orthorhombic strontium lead sulfide Sr3PbS4 (#47) by DFT (r2SCAN) → E_f -2.0 eV/atom
Mg2Sn4Bi3As (Cm) by DFT-PBEsol → E_f -0.1 eV/atom
tetragonal Mg2SiGeAs4 (#82) by HSEsol → calculated VBM–CBM gap 1.8 eV
orthorhombic W2NbIr intermetallic (#40) by r2SCAN+D3(BJ)-ATM → E_f -0.2 eV/atom
cubic strontium indium oxide Sr3InO (#221) by DFT-PBEsol → bulk modulus K 43 GPa
tetragonal Ti4TaCo3 intermetallic (#123), +1.6% axial strain in the [110] direction by DFT (r2SCAN) → V/N 14 Å3/atom
tetragonal barium silver gold antimonide Ba2AgAu4Sb3 (#115) by MN15-L → calculated VBM–CBM gap 0.0 eV
monoclinic indium aluminum gallium selenide In2AlGaSe4 (#5) by hybrid DFT (HSE06) → V/N 28 Å3/atom
rhombohedral cesium potassium gold antimonide Cs3K2AuSb2 (#166) by DFT-PBEsol → total (electronic + ionic) dielectric constant 14
MgC2 (P42/mnm), +1% biaxial strain in the (001) plane, other dimensions held by TASK → calculated direct band gap 3.813 eV
rhombohedral InGa2SbN4 (#160) by MGGAC → density of states N(E) averaged over approximately E_F ± 0.2 eV 0.298 states/eV per atom
rhombohedral cadmium indium gallium oxide Cd2InGa3O8 (#166), fixed Zn2InGa3O8 cell by DFT (LDA) → calculated VBM–CBM gap 1.8 eV
monoclinic lead tin sulfide PbSn4S5 (#12) by PET-MAD-S 1.6 (machine-learned potential) (remark: without LO-TO splitting) → highest Γ-point phonon frequency 211 1/cm
orthorhombic W2Mo4RuAg intermetallic (#47) by DFT (r2SCAN) → calculated VBM–CBM gap 0.0 eV
RbScTeSe (P1) by PET-MAD-S 1.6 (machine-learned potential) → transverse elastic wave velocity in the polycrystal 2.257 km/s, elastic Debye temperature θ_D 237.5 K
tetragonal iron cobalt germanide Fe3Co4Ge (#123), at 8 GPa by SevenNet-l3i5 (machine-learned potential) (remark: without LO-TO splitting) → highest Γ-point phonon frequency 269 1/cm
orthorhombic Mn6Mo2W intermetallic (#69) by GAM (remark: doubtful) → V/N 15 Å3/atom
trigonal tantalum titanium vanadium carbide Ta2Ti3VC3 (#156) by PET-OMAD-S (machine-learned potential) → min. optical phonon freq. at Γ (imag. as negative) 44.82 1/cm
A15 Mo3Ir by PET-OMat-S (machine-learned potential) → V/N 15 Å3/atom
trigonal indium gallium aluminum nitride InGaAlN3 (#156), under biaxial strain of -1% in the (11-20) plane by DFT (r2SCAN) → min. optical phonon freq. at Γ (imag. as negative) 91.29 1/cm, isotropic average of the lattice thermal conductivity tensor at 300 K 68.46 W/m-K, phonon thermal conductivity perpendicular to the c-axis at 300 K 81.88 W/m-K, κ_ph ∥ c at 300 K 41.60 W/m-K, average lattice thermal conductivity of the isotopically pure crystal at 300 K 70.39 W/m-K
monoclinic BiSb3O8 (#5), +3% (001) biaxial strain, out-of-plane dimension fixed by DFT (r2SCAN) → ⟨d_NN⟩ 2.019 Å, shortest bond length from O to its first coordination sphere 1.984 Å
trigonal titanium platinum lead silicide Ti3Pt3Pb2Si (#156) by DFT-PBEsol (remark: doubtful) → average electronic part of the relative permittivity 21.98, isotropic average of the lattice thermal conductivity tensor at 300 K 7.831 W/m-K, phonon thermal conductivity perpendicular to the c-axis at 300 K 8.422 W/m-K, κ_ph ∥ c at 300 K 6.650 W/m-K, average lattice thermal conductivity of the isotopically pure crystal at 300 K 7.878 W/m-K, orientationally averaged refractive index in the long-wavelength limit 4.688
tetragonal ZrPt8 intermetallic (#139) by DFT-PBEsol → V/N 15 Å3/atom
cubic Ti3Bi intermetallic (#223) by DFT (r2SCAN) → V/N 19 Å3/atom